| Compound | Symmetry | System | Theory | Result |
|---|---|---|---|---|
| FePtNi4 | C2/m | +1.8% shear strain between [001] and [010] | PBEsol+DMFT | largest lasting magnetic moment of any d shell in the paramagnetic regime 2.590 Bohr magnetons; largest equal-time local magnetic moment of any d shell 2.804 Bohr magnetons |
| CdHg2Zn2Te5 | R3m | - | r²SCAN | mass per unit volume 6.523 g/cm3; average nearest-neighbor distance 2.733 Å; unit-cell edge length a 4.514 Å; unit-cell edge length c 111.0 Å; average distance from the Te site to its 4 nearest neighbors 2.770 Å |